Q: What does GGA-PBEsol give for tetragonal SnGeSi2N4 (I-4, No. 82)?
A: The calculated E_gap is 0.00 eV.

Task: estimate the PBE0@PBE result for tetragonal CdF2 (cadmium fluoride) (P42/mnm, No. 136) ((001) plane strained biaxially by -1.2%).
Answer: calculated E_gap 5.66 eV
In the lab, unstrained CdF2 (cubic fluorite, Fm-3m) shows a band gap of 8.0 eV.